{"compound": "α-Al2O3", "space_group": "R-3c, #167", "system": "Cl replacing O adjacent to Ca replacing Al, charge +1, spin 1/2, about C1 symmetry, nucleus: Cl with 3 Al at 2.13 to 2.24 Å and 1 Ca at 2.51 Å, part of the defect, 6.03 Å from the atom with the most spin", "method": "PBEsol on HSE06 geometries", "³⁵Cl quadrupole coupling constant [MHz]": 15.8, "Voronoi atomic spin population ρ [electrons]": 0.006}
{"compound": "amorphous indium gallium zinc oxide with an atomic ratio of In:Ga:Zn = 1:3:6", "system": "O atom (neighbours Zn at 1.90 Å (which has 4 O), Zn at 1.93 Å (3 O), Zn at 1.98 Å (2 O); 2.61 Å from the defect) at an O vacancy with one H 2.9 Å away (charge -1; as H on metal; the missing O was bonded to 1 Ga and 3 Zn; the metals nearest to the vacant site are Zn at 1.7 Å, Ga at 1.7 Å, Zn at 1.7 Å, Zn at 2.6 Å and Zn at 2.9 Å)", "method": "r2SCAN", "remark": "not checked against measurements; a learned potential made the glass; metals trap two of the electrons, and in HSE06 such forms are almost never as stable as charge +1; without the cell's charged background, about 0.2 eV higher per unit of positive charge; with the core hole its sign may differ", "O 1s XPS binding energy shift (initial-state approximation) referenced to the mean of all O sites in the defect-free film [eV]": -0.81, "defect-induced initial-state shift in the O 1s binding energy of the same atom [eV]": -0.65}
{"compound": "F-terminated α-quartz SiO2(0001) (9.7 F/nm²)", "system": "etch step (*O)SiF3 + CF4(g) → *OCF3 + SiF4(g) (CF4 breaking the last Si-O back bond; once the site has reacted with 1 HF), 1.44 nm² surface cell", "method": "HSE06-D3(BJ)//r2SCAN+rVV10 with a ωB97M-V cluster correction", "remark": "r2SCAN+rVV10 missed its lab check on barriers", "Ea (from the adsorbed state) [eV]": 4.43, "energy of the transition state with respect to the infinitely separated reactants [eV]": 4.30, "reverse barrier height measured from the adsorbed product state [eV]": 4.32, "overall reaction barrier, taken as the greatest climb from any state to a later one on the energy profile including desorption [eV]": 4.43}
{"compound": "amorphous Ga-Zn oxide (Ga:Zn = 1:5)", "system": "O atom (bonded to 1 Ga and 2 Zn; 3.92 Å from the defect) at interstitial H (charge -1; as H on metal; nearest metals Zn at 1.5 Å, Zn at 2.0 Å, Zn at 2.7 Å, Zn at 2.8 Å and Zn at 3.0 Å)", "method": "r2SCAN", "remark": "not checked against measurements; a learned potential made the glass; usually not the lowest form at this charge; without the cell's charged background, about 0.2 eV higher per unit of positive charge; with the core hole its sign may differ", "O 1s XPS binding energy shift (initial-state approximation) referenced to the mean of all O sites in the defect-free film [eV]": -0.06, "defect-induced initial-state shift in the O 1s binding energy of the same atom [eV]": 0.02}
{"compound": "Al(N(CH3)2)2(MeCp) adsorbed on Al-terminated D023-ZrAl3(110)", "method": "rev-vdW-DF2", "remark": "this method missed its lab check", "surface binding energy of the adsorbate, Eb (negative if bound) [eV]": -3.10, "ΔEf [Al(s), CH4(g), NH3(g), H2(g) reference] [eV]": 6.62}
{"compound": "beta-Si3N4", "system": "vanadium replacing Si, charge -1, spin 1, about Cs symmetry, nucleus: V with 4 N at 1.88 to 1.94 Å, part of the defect and with the most spin", "method": "DD-PBE0 on HSE06 geometries", "remark": "transition-metal guests' couplings missed their lab check; the orbital term is left out, and may be large", "A_iso(⁵¹V) [MHz]": -96.9, "A_dip(⁵¹V) (A∥ = A_iso + 2A_dip) [MHz]": -17.6}
{"compound": "bare TiN(100) surface", "system": "band of the symmetric Si-C stretch of CH3 bonded to Si (one mode per cell) at the reacting site after the step SiMe3Cl → SiMe3* + Cl*, cell area 1.2 nm²", "method": "rev-vdW-DF2", "remark": "the product may have lower forms", "d_avg of the bonds involved in the stretching mode [angstrom]": 1.894}
{"compound": "BN", "space_group": "F-43m, #216", "system": "Br replacing N", "method": "r2SCAN with HSE06 band edges", "remark": "an unsure finite-size correction; the host's gap may be too narrow", "double donor level (+1/+2) above Ev [eV]": 4.55, "double donor level (+1/+2) below Ec [eV]": 1.24}
{"compound": "Ti3SiC2", "space_group": "P63/mmc, #194", "system": "vacancy-mediated migration of Mo, occupying the Si lattice site, associated with a missing Si atom", "method": "RPBE on r2SCAN geometries", "remark": "not checked against measurements", "binding energy of the solute–vacancy pair (positive values mean binding) [eV]": -0.02}
{"compound": "B1 MgO", "system": "vacancy on the O sublattice adjacent to N replacing O, charge +2, spin 1/2, about C2 symmetry, nucleus: Mg with 4 O at 1.96 to 2.09 Å and 1 N at 2.07 Å, 2.07 Å from the atom with the most spin, mean of 2 alike", "method": "r2SCAN on HSE06 geometries", "²⁵Mg nuclear quadrupole coupling constant [MHz]": -9.49, "Voronoi atomic spin population ρ [electrons]": -0.009}
{"compound": "NH2NH adsorbed on Mo(321) already carrying 3.6 N(CH3)2 adsorbates per square nanometre", "system": "surface cell area 1.11 nm²", "method": "rev-vdW-DF2", "net Bader charge of the adsorbate [e]": -0.52, "change in surface work function after adsorption [eV]": -0.30, "highest harmonic vibrational frequency of the adsorbate [1/cm]": 3323}
{"compound": "Si4O5N2 in the amorphous state", "system": "reaction Si-N + HBr → Si-Br + H-N of one molecule with one Si-N bond, initial state with the molecule adjacent, representative 1.73 Å bond, attacked Si with 3 O + 1 N neighbours, leaving N with 3 Si neighbours at 111° and 117° to the bond", "method": "r2SCAN+rVV10", "remark": "a learned potential made the glass", "Bader charge on Si at the site of attack [e]": 3.23, "Bader charge of the leaving nitrogen [e]": -2.32, "AIM charge on the bromine atom from the reactant molecule [e]": -0.20, "net Bader charge on the transferring H [e]": 0.22}
{"compound": "Si-I", "system": "substitutional Sb adjacent to substitutional S, defect charge +1, point group C3v", "method": "PBEsol at r2SCAN's lattice", "average distance between the defect S and its 3 neighbouring Si atoms in a supercell of 64 lattice sites sampled at a single k-point [angstrom]": 2.298}
{"compound": "N2H4 adsorbed on Rh(111) precovered with 1.3 (Cp) per nm²", "system": "1.57 nm² cell", "method": "rev-vdW-DF2", "remark": "this method missed its lab check on clean surfaces", "surface binding energy of the adsorbate, Eb (negative if bound) [eV]": -1.29}
{"compound": "B4 ZnO", "system": "Si replacing O", "method": "DD-RSH-CAM", "nearest-neighbor Si-O distance (charge state +6) [angstrom]": 1.62, "Si displacement from the ideal lattice site, charge state +6 [angstrom]": 2.66, "Si displacement from the ideal lattice site, charge state +4 [angstrom]": 2.74, "Si displacement from the ideal lattice site, charge state +2 [angstrom]": 2.90}
{"compound": "F-terminated Si0.5Ge0.5(100)-(2×1) surface with one F per dimer atom", "system": "etch step (*Ge)GeF3 + *Ge-F → *Ge + *Ge + GeF4(g) (GeF4 leaving, with a neighbour's F; once the site has reacted with 2 F2), 1.22 nm² surface cell", "method": "r2SCAN+rVV10", "remark": "not checked against measurements; one random arrangement of the alloy", "ΔE_rxn (to adsorbed products) [eV]": 1.12}
{"compound": "substitutional Mn on the Ni site of the Σ9(221)[1-10] symmetric tilt grain boundary in CsCl-type NiAl", "system": "solute coverage 4.06 atoms/nm²", "method": "PBEsol + Landauer transport", "remark": "the same calculation in r2SCAN missed its lab check on pure metals' clean boundaries; a lower structure may exist; the functionals differ widely on the added resistance; what a magnetic solute adds depends strongly on the functional; may not be converged", "RA of the spin-up channel alone [fΩ m²]": 2.03, "specific resistance of the spin-down channel [fΩ m²]": 2.53}
{"compound": "Co(iPr-amd)2 adsorbed on Si-terminated CoSi2(111) precovered with 6.1 Co per nm²", "system": "1.49 nm² cell, iPr-amd: N,N'-diisopropylacetamidinate", "method": "RPBE//rev-vdW-DF2", "remark": "the same calculation in rev-vdW-DF2 missed its lab check on clean surfaces; the program warned about an electronic state; may be bound too weakly, as this method favours another spin", "surface binding energy of the adsorbate, Eb (negative if bound) [eV]": 0.19}
{"compound": "HF2⁻-mediated Si–O bond scission in the SiO2 model cluster SiF3-OSiH3 in water", "system": "without additional explicit water molecules, etchant 1 mol L⁻¹, associative route", "method": "DLPNO-CCSD(T)/CBS//B3LYP-D4 plus ωB97M-V/SMD solvation", "remark": "this method missed its lab check; no saddle was found, so a constrained structure stands in for it; with so few waters the separated reactants lie too high, so the etchant seems too reactive", "first transition-state free energy referenced to the reactants at infinite separation (silicon–fluorine bond formation, 25 °C) [kJ mol⁻¹]": 19.6}
{"compound": "HfO2/SiO2 on Si0.75Ge0.25(001) strained to Si", "system": "Si atom (bonded to 1 H at 1.48 Å, 2 Si at 2.32 to 2.33 Å and 1 Ge at 2.38 Å; bonded to the added H; 1.6 Å into the Si0.75Ge0.25 from the Si0.75Ge0.25/SiO2 interface at the channel's upper face) at a Si vacancy with added 2 H (charge -1; spin moment 1 μB; 2.5 Å into the Si0.75Ge0.25 from the Si0.75Ge0.25/SiO2 interface at the channel's upper face) in a stack", "method": "PBEsol ΔSCF on HSE06 geometries", "remark": "atoms' shifts narrowly missed their lab check; one small model of the interface; the alloy is an ordered stand-in; the frozen core made Si's shifts 12% too large in test molecules", "Si 2p core-level shift in the initial-state approximation, relative to the average for atoms inside the Si0.75Ge0.25 in the absence of the defect [eV]": -0.65, "ΔEB(Si 2p), final-state component, referred to the average line inside the Si0.75Ge0.25 in the defect-free structure [eV]": 0.26}
{"compound": "F-43m AlP with [Sn_Al] = 1.5×10²¹ cm⁻³ (6.25% of Al sites)", "system": "periodically repeated neutral dopants, lattice constants fixed at the undoped r2SCAN values, no SOC", "method": "HSE06 on r2SCAN geometries", "remark": "not checked against measurements", "band velocity renormalization v/v_undoped at the Fermi surface (corrected for Brillouin-zone folding)": 0.96, "Fermi-surface spectral weight of the unfolded band [%]": 94, "site-projected band weight on Sn (Fermi surface) [%]": 13, "replaced-atom character of the undoped band at the Fermi surface [%]": 3.6}
{"compound": "the aqueous cleavage of the Si-Si bond of SiH(OSiH3)2-SiH3 (a cluster model of silicon's native oxide) by acid hydrolysis with H3O⁺", "system": "3 further explicit waters, etchant at 1 mol/L, direct path with no adduct", "method": "ωB97M-V/SMD//B3LYP-D4", "remark": "this method missed its lab check; probably too high, as the hydronium must stay beside the bond", "electronic energy of the entrance-channel complex relative to the separated-reactant asymptote [kJ mol⁻¹]": -27.6, "electronic energy of the transition state relative to the separated reactants (Si-O forms, Si-Si breaks and 2 H transfers) [kJ/mol]": 92.0, "relative electronic energy of the product complex (separated reactants set to zero) [kJ mol⁻¹]": -139.9}
{"compound": "amorphous In-Ga mixed oxide with a molar In-to-Ga ratio of 3:1", "system": "In atom (bonded to 7 O; to 6 O without the defect; 2.82 Å from the defect) at interstitial H (charge -1; as a hydroxyl; nearest metals In at 2.5 Å, In at 2.5 Å, In at 2.6 Å, In at 2.8 Å and In at 3.2 Å)", "method": "r2SCAN", "remark": "not checked against measurements; a learned potential made the glass; metals trap two of the electrons, and in HSE06 such forms are almost never as stable as charge +1; includes a lasting rearrangement of the glass; without the cell's charged background, about 0.2 eV higher per unit of positive charge; with the core hole its sign may differ", "In 1s XPS binding energy shift (initial-state approximation) referenced to the mean of all In sites in the defect-free film [eV]": -0.13, "defect-induced initial-state shift in the In 1s binding energy of the same atom [eV]": 0.01}
{"compound": "zinc-blende CdTe", "space_group": "F-43m, #216", "system": "Ga replacing Cd", "method": "r2SCAN+rVV10", "number of singly occupied orbitals in the +1 charge state": 0.0, "number of singly occupied orbitals in the 0 charge state": 1}